DFT results

DFT-r2SCAN predicts that B on Si's site near the interface of HfO2 on Si(001) (0.0 Å into the amorphous HfO2 from interface 1, the upper (001) face of Si against HfO2) (remark: one site in one model; includes a wider rearrangement of the stack; the same calculation in HSE06 missed its lab check) has a trap energy ET − EV for the +1/-1 transition, referenced to the Si valence band of 0.36 eV. ωB97M-V/SMD//B3LYP-D4 gives the first intermediate in the aqueous cleavage of the In-O bond of In(OH)2(H2O)-OSn(OH)3 (a cluster model of an oxide of In, Ga, Zn or Sn, such as IGZO or ITO) by HF2⁻ (3 further explicit waters, etchant at 1 mol/L, a path on which the metal first binds the new group; at this point: with the bond whole and a new group other than water on the metal) a Wiberg index of the scissile In–O bond to the leaving group of 0.40. B3LYP-D4/C-PCM gives the reaction of the OH⁻ anion with Si(OH)3–Ge(GeH3)3 (model compound for SiGe) that cleaves the Si–Ge linkage in water (3 further explicit waters, etchant at 1 mol/L, associative path) (remark: this method missed its lab check; ωB97M-V's barriers for Ge and SiGe are far above those from measured etch rates) an increase in Gibbs energy at 25 °C across the pair of points setting the barrier in ωB97M-V of 66.6 kJ/mol. r2SCAN+rVV10 on rev-vdW-DF2 geometries gives an ordered monolayer of the thiol C11H25NS (R-SH → RS* + H*, R = 11-aminoundecyl, H* on a surface anion) on bare rutile TiO2(110) (2.61 molecules per nm², 1 per cell) (remark: this kind of calculation missed its lab check; sensitive to the slab's thickness; such changes were mostly too negative) a work function change upon coating (vacuum level shift, no band bending) of -1.40 eV. rev-vdW-DF2 gives O-precovered Rh(211) (15.0 O per nm²) with adsorbed RhCl (1.07 nm² cell) (remark: the surface itself rearranges; the layer rearranges into a higher form than its reference, and a lower one may exist; the search may have missed a lower arrangement of the layer) a net charge of the adsorbed species by Bader analysis of 0.66 e, a work function shift upon adsorption of 0.03 eV and an upper end of the adsorbate's harmonic vibrational spectrum of 333 cm-1. DFT-HSE06 gives interstitial H near the interface of amorphous Al2O3 on ZnO(11-20) (4.2 Å into the amorphous Al2O3 from interface 2, bonded to 1 O at charge +1, bonded to 1 Al at charge -1) (remark: one site in one model) a net spin magnetic moment in charge state +1 of 0.00 μ_B, a closest-neighbor bond length of the H atom, to O, charge state +1 of 0.975 Å and a q_IAO(H), charge state +1 of 0.40 e. DFT-HSE06 predicts that a Ge vacancy defect near the (001) Ge/GeO2 interface (0.9 Å into the Ge from interface 1, at a site bonded to 2 Ge + 2 O) (remark: one site in one model; includes a wider rearrangement of the stack; the carrier is trapped on other atoms nearby; not converged with the cell's size; this method missed its lab check) has a defect effective U parameter centered on charge state -2 of 0.57 eV. HSE06 on r2SCAN geometries gives Sb on Ge's site at the 90° Shockley partial in Ge in Fd-3m (Burgers vector 1/6⟨112⟩, line along ⟨110⟩, glide plane (111), core structure: glide set, with the single-period reconstruction, one defect per 16.1 Å of line) (remark: the same calculation in r2SCAN missed its lab check in Si; an electronic state is unsure) an Eb to the dislocation (Eb > 0 attractive), EF − E_VBM = 0.04 eV of 0.19 eV and an Eb to the dislocation (Eb > 0 attractive), EF − E_VBM = 0.61 eV of 0.78 eV. harmonic transition-state theory on optB88-vdW//rev-vdW-DF2 predicts that the dissociation of adsorbed SiH4 into adsorbed SiH3 and H on CH2CHCH2-precovered Co/Si-terminated CoSi(100) (3.4 CH2CHCH2/nm²) (1.17 nm² cell) (remark: the same calculation in rev-vdW-DF2 missed its lab check on clean surfaces' barriers; the layer rearranges into a higher form than its reference, and a lower one may exist; it may split as it lands) has a log10 of the rate constant of the forward reaction in s⁻¹ at 200 °C of 11.8, a log10 of the rate constant of the forward reaction in s⁻¹ at 300 °C of 12.0 and a log10 of the rate constant of the forward reaction in s⁻¹ at 400 °C of 12.2. r2SCAN+rVV10 predicts that an O atom (in Cl2HO3Si; bonded to O and Si) of the adsorbed product of the step O-SiHCl2* + O3 → O-SiCl2(OOOH)* (earlier: SiHCl3 binds at O-H and loses Cl as HCl) on silanol-terminated SiO2 (α-cristobalite, (101) face) with 4.9 single ≡Si–OH sites per nm² (coverage 0.61 per nm²) (remark: the product may have lower forms) has an oxygen–oxygen bond length of 1.48 Å, an interatomic distance between bonded O and Si atoms of 1.65 Å and a height h above the top non-H atom of the adsorbate-free slab of 2.1 Å. r2SCAN ΔSCF on r2SCAN+rVV10 geometries predicts that a Cl atom (in Cl3Zr; bonded to Zr, and to Hf of the surface) of the adsorbed product of the step O-H* + ZrCl4 → O-ZrCl3* + HCl on amorphous HfO2 with 6.7 OH per nm² (coverage 0.84 per nm²) (remark: not checked against measurements; one small patch, and a learned potential made the glass; the product may have lower forms) has a Cl 2p3/2 binding energy shift relative to Cl bonded to Zr in gas-phase ZrCl4 of -2.84 eV, an initial-state contribution to the Cl 2p3/2 core-level shift relative to Cl bonded to Zr in gas-phase ZrCl4 of -1.77 eV and a Cl 2p3/2 BE shift due to final-state effects, referenced to Cl bound to Zr in ZrCl4 vapor of -1.07 eV. r2SCAN+rVV10//rev-vdW-DF2 predicts that Al(CH3)2Cl* → Al(CH3)2* + Cl* on I-precovered, Al-terminated Al3Ta(110) (5.7 I/nm²) (1.4 nm² cell) (remark: the same calculation in rev-vdW-DF2 missed its lab check on clean surfaces' barriers; the layer rearranges into a higher form than its reference, and a lower one may exist) has an activation energy from the adsorbed reactant of 0.69 eV.